Calculated properties

compound; symmetry; case; method; result
barium calcium tin sulfide (Ba₃Ca₂SnS₆); C2, #5; -; PBEsol; static dielectric constant ε_0 21.3
VNO₂F₆; Cmmm, #65; -; r2SCAN+D3(BJ)-ATM; static dielectric constant ε_0 5.7
CdGa3; P4/mmm; -; LDA; calculated E_g 0.00 eV
Cs2TiSe3; Cmcm; +1% biaxial strain in the (010) plane; PET-MAD-S 1.6 (machine-learned potential); average volume per atom 35.6 Å3/atom